Formula	Space group	Method	Computed Eg [eV]
YGaAl2N4	P3m1	HSEsol	3.2